Computed values

Formula; Symmetry; Method; Remark; Result
Hf6GaBi2; P-62m; r2SCAN; -; "closest Hf–Ga contact distance 2.67 Å; closest Hf–Bi contact distance 2.97 Å"
SrPt₆Ga₄; P6̄m2, no. 187; r2SCAN; -; "N_4d(EF) of Sr in states/(eV·Sr atom) 0.38; N_5d(EF) of Pt in states/(eV·Pt atom) 0.27; N_4s(EF) of Ga in states/(eV·Ga atom) 0.068; N_4p(EF) of Ga in states/(eV·Ga atom) 0.28"
Ag4CoF7; P-1; r²SCAN+U; -; "number of electrons in occupied 4d states per Ag atom 9.9; occupied Ag 4d band center relative to the valence band maximum -1.41 eV; number of electrons in occupied 3d states per Co atom 6.7; occupied Co 3d band center relative to the valence band maximum -5.98 eV; number of electrons in occupied 2p states per F atom 5.7; occupied F 2p band center relative to the valence band maximum -4.24 eV"
Mg₂Cu₃Ga; P6₃/mmc, no. 194; r2SCAN; metallic, and in good metals electrons carry most of the heat; "B/G 1.67; longitudinal sound velocity 5.53 km s⁻¹; transverse wave speed cT 3.19 km s⁻¹; mean acoustic wave velocity 3.54 km s⁻¹; Debye temperature θD 433 K; theoretical minimum κL 1.1 W/m-K"
Fe₄Pt₅Ag; P4/mmm, no. 123; r2SCAN; -; "logarithmic volume derivative of the magnetic moment 0.39; bulk modulus (K) 202 GPa"
SmCo₂Ge₂; I4/mmm, no. 139; r2SCAN; -; "Drude plasma energy ħΩ_p 3.41 eV; Fermi velocity vF (rms) 3.70 ×10⁵ m/s; bulk resistivity × electron mean free path 16.6 ×10⁻¹⁶ Ω m²; smallest principal plasma frequency 3.09 eV; plasma frequency along the direction where it is highest 3.98 eV; ρ0λ along the best axis 12.9 ×10⁻¹⁶ Ω m²"
Cs4Mn2PdF12; I41/amd; r²SCAN+U; -; "density of states effective mass for electrons 4.9 m₀; effective density of states at the conduction band edge at room temperature 2.7e+20 cm^-3; energy difference from the first conduction band to the next with the same spin 0.14 eV; hole effective mass mh* 45 m₀; valence band DOS mass 18 m₀; effective density of states in the valence band at room temperature 2e+21 cm^-3"
Sr₁₂Cu₆In; Im3̄, no. 204; r2SCAN; -; DOS(EF) 0.78 per eV per atom
C₁₈H₁₃ClN₂O; P1̄, no. 2; r²SCAN+rVV10; -; calculated minimum direct band gap 3.03 eV
Mg6Pd5Zn; Immm; r2SCAN; -; "closest Mg–Pd contact distance 2.71 Å; closest Mg–Zn contact distance 2.77 Å"
SnNS; P2₁/c, no. 14; r²SCAN+rVV10; -; "electric field gradient (EFG) Vzz at sulfur nuclei -0.20 ×10²¹ V/m²; EFG asymmetry parameter η at the S site 0.68; S NQCC (absolute value) 0.342 MHz; max. NQR freq. (S) 0.184 MHz"
Zr6MoAg; I4/mmm; r2SCAN; -; "Bader partial charge averaged over Zr sites 0.44 e; Bader partial charge averaged over Mo sites -1.37 e; Bader partial charge averaged over Ag sites -1.28 e"
Cs2TeO4; Pnma; HSE06; -; "calculated minimum direct band gap 4.92 eV; calculated band gap in the presence of spin-orbit coupling 4.93 eV; calculated lowest direct energy gap with spin–orbit effects 4.93 eV"
ordered SnTe₀.₇₅S₀.₂₅; Pmn2₁, no. 31; r²SCAN+rVV10; -; "E above hull 48 meV atom⁻¹; E_coh 3.35 eV atom⁻¹; mass density 6.00 g/cm³; spin-orbit-corrected formation energy per atom -0.283 eV atom⁻¹"
PbTeF₆; P2₁/c, no. 14; r2SCAN; -; "effective electron mass at 9° to the a direction 1.3 m₀; electron effective mass along the b axis 2.6 m₀; electron effective mass at 9° from the normal to the ab plane 3.8 m₀"
LiCm₂IrO₆; P2₁/c, no. 14; r2SCAN; -; "number of electrons in occupied 2p states per O atom 4.9; EF-referenced center of mass of the occupied O 2p partial DOS -3.84 eV"
Cu₂PtO₅; C2/c, no. 15; r²SCAN+U; -; bulk resistivity times mean free path along the axis where the product is largest 543 ×10⁻¹⁶ Ω m²
YbAl3CmO7; Cmm2; r2SCAN; -; "Cm 6d orbital occupancy per atom 1.1; occupied Cm 6d band center relative to the Fermi level -7.11 eV; Cm 5f orbital occupancy per atom 7.1; occupied Cm 5f band center relative to the Fermi level -4.80 eV; number of electrons in occupied 2p states per O atom 5.1; EF-referenced center of mass of the occupied O 2p partial DOS -6.86 eV"
Sn₄As₃Se; C2/m, no. 12; r²SCAN+rVV10; -; calculated energy gap 0.00 eV
PdPt3Sb8; R-3; r2SCAN; -; D(EF) with spin-orbit interaction 0.12 per eV per atom
Y₂Rh₂Sb; Immm, no. 71; r2SCAN; -; E_f -0.98 eV atom⁻¹
Cs₃ScNp₂Se₆; C2/m, no. 12; r²SCAN+rVV10 shifted to the HSE06 gap; -; "refractive index along c* at a wavelength of 589 nm 2.40; real part of the refractive index for E ∥ b at 589 nm 3.03; a-axis refractive index at 589 nm 3.04"
Rb₃HgNp₂O₉; P3̄m1, no. 164; r²SCAN shifted to the HSE06 gap; -; "calculated optical absorption onset relative to Eg 1.02 eV; direct absorption onset at α = 10 μm⁻¹ 3.67 eV; optical absorption coefficient for vertical transitions at a wavelength of 589 nm 0.00 per μm; photovoltaic efficiency limit of a 0.5 μm film from direct optical transitions 1.7 %"
Mg2ZnGa; P4/mmm; r2SCAN; -; "dip position in the reflection spectrum 580 nm; dip reflectivity R_dip 65 %"
C₁₀H₁₆Br₄Se; C2/c, no. 15; r²SCAN+rVV10; -; calculated energy gap 3.11 eV
HfZrCuZn; F4̄3m, no. 216; r2SCAN; -; "real relative permittivity (n² − k²) at 633 nm 1.7; imaginary part of the dielectric function at 633 nm 20"
Mo2Co3Rh3; Pm; r2SCAN; -; volume per atom 13.0 Å^3/atom
Sc₄AgZn₃; R3̄m, no. 166; r2SCAN; -; "interband part of Im ε(ω) at a photon energy of 0.5 eV 25; interband part of Im ε(ω) at a photon energy of 0.75 eV 8.0; interband part of Im ε(ω) at a photon energy of 1 eV 7.1; interband part of Im ε(ω) at a photon energy of 1.25 eV 14; interband part of Im ε(ω) at a photon energy of 1.5 eV 16; interband part of Im ε(ω) at a photon energy of 2 eV 13"
Ti5MoNi4; P4/mmm; r2SCAN; -; DOS(EF) 0.90 per eV per atom
UO₂(SeO₃); P2₁/m, no. 11; r²SCAN+rVV10; -; "intralayer electron effective mass 28 m₀; density of states effective mass for electrons 24 m₀; effective density of states at the conduction band edge at room temperature 3e+21 cm^-3; energy separation to the next conduction band 0.00 eV; hole effective mass mh* 3.0 m₀; in-plane hole effective mass 2.6 m₀"
La6Mg23Bi; Fm-3m; r2SCAN; -; "CIELAB lightness 85; a* value 0.00; b* value 5; CIELAB chroma C* 5"
Mg₃PdBi; P2₁/m, no. 11; r2SCAN; -; average interband ε₂ between 800 and 2500 nm 23